diffusion of the pair of substitutional Mn and a vacancy on Al sites along the (112)[1-10] symmetric tilt grain boundary in θ-CuAl2 by PBEsol (remark: not checked against measurements; the defect's lowest form includes an antisite, and might come apart) => defect formation energy at the boundary minus that of the same defect in bulk CuAl2 -1.65 eV